Calculated properties

[PBEsol on rescaled r2SCAN geometries (VASP)] aluminum phosphide (F-43m, #216), substitutional Ge on the Al site at the (111) intrinsic stacking fault, net charge +1 e (remark: not checked against measurements; uncertain by about 0.005 eV from the potential step across the fault): segregation energy (on the site nearest the fault plane, negative if bound, from the side of the polar fault on which the guest's energy is lower) = 0.055 eV, segregation energy (on the lowest site near the fault, negative if bound, from the side of the polar fault on which the guest's energy is lower) = 0.020 eV
[rev-vdW-DF2//r2SCAN+rVV10] bare Ru(0001) surface, (1,3-cyclohexadiene)(p-cymene)ruthenium adsorbed on a full inhibitor layer of butanethiol (bound by BuSH → C4H9S* + ½ H2; 5.7 per nm²), in-plane cell area 1.57 nm² (remark: not checked against measurements): molecular adsorption energy (negative if bound) = -0.59 eV
[r2SCAN+rVV10] mono-H-terminated Si(111), one H per top-layer Si, etch step (*Si)2SiCl2 + Cl2(g) → (*Si)SiCl3 + *SiCl (Cl2 breaking the Si-Si back bond; once the site has reacted with 1 HCl), 1.15 nm² slab cell (remark: not checked against measurements; a ligand bridges two atoms, which the equation doesn't show; other bonds change too): reaction energy (from the separated reactants to the product) = -0.80 eV
[DFT (r2SCAN)] RuAl (Pm-3m), free-standing 0.57 nm diameter [111] nanowire, 10 atoms per repeat, as Al5Ru5 (remark: magnetic here, unlike the bulk, perhaps spuriously; a lower magnetic state may have been missed): largest atomic magnetic moment = 1.14 μB, lowest atomic magnetic moment (negative if opposed to the largest) = -0.45 μB, net sum of the atomic magnetic moments (per 10-atom cell) = 1.85 μB
[r2SCAN+rVV10] bare W(110) surface, reaction 2 SiC4H11O3* → SiC4H10O3* + C4H10 + SiH2O3* at a full inhibitor layer of butyltrihydroxysilane (bound by Si(nBu)(OH)3 → SiC4H11O3* + ½ H2; 5.4 per nm²), in-plane cell area 1.48 nm² (remark: other bonds change too): Si-C distance at the transition state (a bond that the reaction breaks) = 2.22 Å, lower bound on the transition state's imaginary frequency = 1246 cm-1, zero-point correction to the activation barrier = -0.16 eV
[r2SCAN-D4//ωB97X-D3(BJ)] reaction CClBrI(g) → CClBr(g) + I(g) (remark: not checked against measurements): bond dissociation energy at 0 K = 1.83 eV
[optB88-vdW//rev-vdW-DF2] Mo(C6H6)* dissociation into Mo* and C6H6* on O-precovered Mo(110) (10.7 O/nm²), slab cell with a surface area of 1.12 nm² (remark: this method puts whole depositions too far uphill; the layer rearranges into a higher form than its reference, and a lower one may exist; the layer has a lower arrangement that the search missed): reaction energy (each species adsorbed separately) = 1.01 eV
[DFT (LDA)] GaN (wurtzite), Li content 12.5% and Si content 25% of cation sites, σ = 0, single SQS configuration, Ga30Si12Li6N48 (remark: not checked against measurements): lattice constant a = 3.093 Å, lattice constant c = 5.035 Å